First-principles data

1. SiO$_2$ on Si$_{0.75}$Ge$_{0.25}$(001) with the in-plane lattice parameter of the Si$_{0.75}$Ge$_{0.25}$ fixed to that of Si, Si dangling bond (backed by two Si and one Ge, a model of the Pb1 centre) with Sb in place of the Si near the interface, 1.0 Å into the Si0.75Ge0.25 from interface 1: DFT-HSE06 (remark: one site in one model; shallow levels aren't counted) defect charge q stable over the whole Si$_{0.75}$Ge$_{0.25}$ bandgap 0.00 e
2. B on Si's site with added H near the interface of pseudomorphic Si0.75Ge0.25 on Si(001), 0.7 Å into the Si0.75Ge0.25 from interface 1: DFT-HSE06 (remark: one site in one model; shallow levels aren't counted) defect charge q stable over the whole Si$_{0.75}$Ge$_{0.25}$ bandgap 0.00 e
3. O vacancy with added H and F near the interface of HfO2/SiO2 on Si0.75Ge0.25(001) strained to Si, 0.1 Å into the amorphous SiO2 from interface 1, the upper (001) face of Si0.75Ge0.25 against SiO2: DFT-HSE06 (remark: one site in one model; shallow levels aren't counted) defect charge q stable over the whole Si$_{0.75}$Ge$_{0.25}$ bandgap 0.00 e